Computed values

r2SCAN+rVV10 run on hexagonal WC (101̄0) on top of orthorhombic Ca₂SnO₄ (111) (remark: this method failed a lab check: work of separation) finished: work per unit area to separate the interface into two free surfaces = 1.30 J/m2
r2SCAN+rVV10 run on cubic NbO (100) on top of cubic Li₂AgSb (100) (remark: this method failed a lab check: work of separation) finished: work per unit area to separate the interface into two free surfaces = 1.94 J/m2
r2SCAN+rVV10 run on rhombohedral AlF₃ (011̄2) on top of tetragonal MgF₂ (100) finished: work per unit area to separate the interface into two free surfaces = 1.26 J/m2, closest atomic contact across the interface = 1.78 Å, interfacial dipole = 1.96 eV
r2SCAN+rVV10 run on Ir (111)–BeAl₂O₄ (101) (olivine type) interface (remark: this method failed a lab check: a work of adhesion's change between two substrates) finished: reversible work per unit area to separate the interface into two free surfaces = 1.25 J/m2, Wad (capped at 2γ_metal) = 1.25 J/m2, Young's contact angle = 125 deg
r2SCAN+rVV10 run on hexagonal SrPd₅ (101̄0) on top of cubic SnTe (111) (remark: this method failed a lab check: work of separation) finished: work per unit area to separate the interface into two free surfaces = 2.12 J/m2
r2SCAN+rVV10 run on α-Pt₂Si (101) on top of cubic CdF₂ (110) (remark: this method failed a lab check: work of separation) finished: work per unit area to separate the interface into two free surfaces = 0.89 J/m2
r2SCAN+rVV10 run on P-6m2 LiPd(10-10) on P4mm PbTiO3(100) (remark: this method failed a lab check: work of separation) finished: work per unit area to separate the interface into two free surfaces = 1.87 J/m2
r2SCAN+rVV10 run on α-Pa (110) on top of cubic CdSe (111)A (remark: this method failed a lab check: work of separation) finished: work per unit area to separate the interface into two free surfaces = 1.58 J/m2
r2SCAN+rVV10 run on tetragonal NbPd₃ (112) on top of hexagonal AlN (112̄0) (remark: this method failed a lab check: work of separation) finished: work per unit area to separate the interface into two free surfaces = 2.93 J/m2
r2SCAN+rVV10 run on tetragonal V₈N (100) on top of cubic PbSe (100) (remark: this method failed a lab check: work of separation) finished: work per unit area to separate the interface into two free surfaces = 2.82 J/m2
r2SCAN+rVV10 run on Fm-3m NbC(100) on P21/m MoTe2(001) finished: work per unit area to separate the interface into two free surfaces = 0.86 J/m2, closest atomic contact across the interface = 2.90 Å, contact potential difference Φ(NbC) − Φ(MoTe₂) = -1.09 eV
r2SCAN+rVV10 run on Ag (111)–Ta₂B (101) (CuAl2 type) interface finished: reversible work per unit area to separate the interface into two free surfaces = 2.72 J/m2, Wad (capped at 2γ_metal) = 2.48 J/m2, Young's contact angle = 0 deg, separation between the metal and substrate slabs = 2.15 Å
r2SCAN+rVV10 run on Pd(001) on Si2N2O(110) (sinoite structure) (remark: this method failed its lab check) finished: reversible work per unit area to separate the interface into two free surfaces = 2.00 J/m2, Wad (capped at 2γ_metal) = 2.00 J/m2, Young's contact angle = 93 deg
r2SCAN+rVV10 run on I4/m Ti5Te4(100) on Cm ScAl3N4(010) [wurtzite (11-20)] (remark: this method failed a lab check: work of separation) finished: work per unit area to separate the interface into two free surfaces = 0.55 J/m2
r2SCAN+rVV10 run on Pb(001) on Y2SiO5(001) (X2 oxyorthosilicate structure) (remark: this method failed a lab check: a work of adhesion's change between two substrates) finished: reversible work per unit area to separate the interface into two free surfaces = 0.51 J/m2, Wad (capped at 2γ_metal) = 0.51 J/m2, Young's contact angle = 85 deg
r2SCAN+rVV10 run on rhombohedral BaTiF₆ (112̄0) on top of rhombohedral Ga₂O₃ (0001) finished: work per unit area to separate the interface into two free surfaces = 0.49 J/m2, closest atomic contact across the interface = 1.99 Å, interfacial dipole = -0.76 eV
r2SCAN+rVV10 run on orthorhombic Y₄C₅ (100) on top of cubic AgCl (110) (remark: this method failed a lab check: work of separation) finished: work per unit area to separate the interface into two free surfaces = 2.18 J/m2
r2SCAN+rVV10 run on In(101) on KMgF3(110) (cubic perovskite structure) (remark: this method failed a lab check: a work of adhesion's change between two substrates) finished: reversible work per unit area to separate the interface into two free surfaces = 0.34 J/m2, Wad (capped at 2γ_metal) = 0.34 J/m2, Young's contact angle = 110 deg
r2SCAN+rVV10 run on α2-Ti₃Al (0001) on top of fluorite-type PrH₂ (111) finished: work per unit area to separate the interface into two free surfaces = 2.17 J/m2, closest atomic contact across the interface = 1.98 Å, contact potential difference Φ(Ti₃Al) − Φ(PrH₂) = 1.38 eV
r2SCAN+rVV10 run on rhombohedral Sb (0001) on top of rhombohedral Y₆WO₁₂ (101̄1) (remark: this method failed a lab check: work of separation) finished: work per unit area to separate the interface into two free surfaces = 0.47 J/m2
r2SCAN+rVV10 run on orthorhombic GeS (001) on top of monoclinic ZrS₃ (001) finished: work per unit area to separate the interface into two free surfaces = 0.24 J/m2, closest atomic contact across the interface = 3.38 Å, interfacial dipole = 0.14 eV
r2SCAN+rVV10 run on hexagonal Zr (0001) on top of tetragonal BaSrTi₂O₆ (100) [perovskite (110)] (remark: this method failed a lab check: work of separation) finished: work per unit area to separate the interface into two free surfaces = 2.68 J/m2
r2SCAN+rVV10 run on cubic GeTe (110) on top of anti-bixbyite Mg₃P₂ (110) finished: work per unit area to separate the interface into two free surfaces = 0.96 J/m2, closest atomic contact across the interface = 2.45 Å, interfacial dipole = 0.74 eV
r2SCAN+rVV10 run on tetragonal HgCdTe₂ (100) [zincblende (110)] on top of tetragonal BaAu₂O₄ (112) finished: work per unit area to separate the interface into two free surfaces = 1.47 J/m2, closest atomic contact across the interface = 1.99 Å, interfacial dipole = -0.51 eV
r2SCAN+rVV10 run on cubic ScAl₃ (100) on top of zircon-type ZrSiO₄ (110) (remark: this method failed a lab check: work of separation) finished: work per unit area to separate the interface into two free surfaces = 1.29 J/m2
r2SCAN+rVV10 run on cubic LuS (100) on top of half-Heusler VFeSb (100) (remark: this method failed a lab check: work of separation) finished: work per unit area to separate the interface into two free surfaces = 2.23 J/m2
r2SCAN+rVV10 run on MAX-phase Ti₂AlN (0001) on top of orthorhombic BaZnF₄ (110) (remark: this method failed a lab check: work of separation) finished: work per unit area to separate the interface into two free surfaces = 2.23 J/m2
r2SCAN+rVV10 run on cubic YPt₃ (100) on top of rhombohedral RbSmSe₂ (101̄1) (remark: this method failed a lab check: work of separation) finished: work per unit area to separate the interface into two free surfaces = 1.35 J/m2
r2SCAN+rVV10 run on I4mm BaSrTi2O6(110) [perovskite (100)] on I-42m Cu2HgGeS4(001) finished: work per unit area to separate the interface into two free surfaces = 0.87 J/m2, closest atomic contact across the interface = 1.93 Å, interfacial dipole = 0.31 eV
r2SCAN+rVV10 run on cubic RuAl (100) on top of cubic Li₂S (111) (remark: this method failed a lab check: work of separation) finished: work per unit area to separate the interface into two free surfaces = 1.31 J/m2
r2SCAN+rVV10 run on Pm-3m VIr3(110) on Im-3m Nb(110) finished: work per unit area to separate the interface into two free surfaces = 6.14 J/m2, closest atomic contact across the interface = 2.58 Å, contact potential difference Φ(VIr₃) − Φ(Nb) = 0.04 eV
r2SCAN+rVV10 run on hexagonal Zn (0001) on top of tetragonal Ca₂ZnN₂ (001) (remark: this method failed a lab check: work of separation) finished: work per unit area to separate the interface into two free surfaces = 1.00 J/m2